Calculated properties

r2SCAN+D3(BJ) run on La3TiO4Cl5 (Pnma), -3% biaxial strain in the (100) plane finished: electron band mass = 2.23 m_e
LC-ωPBE run on tetragonal PrSCl (#129) finished: maximum local spin moment = 1.886 Bohr magnetons